{"formula": "ordered InP0.5As0.25Sb0.25", "sg": "R3m, rhombohedral", "xc": "GGA-PBE", "formation energy per atom [eV per atom]": -0.17}
{"formula": "BiNaCl4", "case": "free-standing 2D crystal", "xc": "HSE06@PBE", "calculated VBM–CBM gap [eV]": 3.78}
{"formula": "Ni7Fe3Mn2", "sg": "Fmmm, orthorhombic", "xc": "GGA-PBEsol", "mean density of states in a window of roughly ±0.4 eV centred on E_F [states/eV per atom]": 1.136, "spin polarisation near the Fermi level [%]": -4.82, "highest spin magnetic moment among all atomic sites [μB]": 2.746}
{"formula": "MgO", "sg": "P42/mnm, tetragonal", "case": "on the lattice of ZnO", "xc": "DFT-LDA", "static dielectric constant": 5.4, "experimental value": "unstrained MgO (phase not stated): static permittivity 10 (single crystal, 77 K)"}